Si2N2O (Cmc21), (010) surface, 5.5 Å film / HSE06@PBE / electron affinity 3.16 eV